Simulation summary

Task: estimate the r2SCAN molecular dynamics result for the recoil ejection of Ru from the surface of pristine Ru(101̄0) (50° off-normal (outward) kick at a random open azimuth to the topmost Ru with 8 Ru-Ru bonds to the surface, 17.2 eV, one trajectory, 0.92 nm² cell, 0 K).
Answer: rise of the Ru (at 14.08 fs) 0.51 Å, rise of the Ru (at 29.16 fs) 1.04 Å, rise of the Ru (at 42.95 fs) 1.51 Å, rise of the Ru (at 58.91 fs) 2.02 Å, rise of the Ru (at 77.38 fs) 2.51 Å and rise of the Ru (at 100.45 fs) 3.01 Å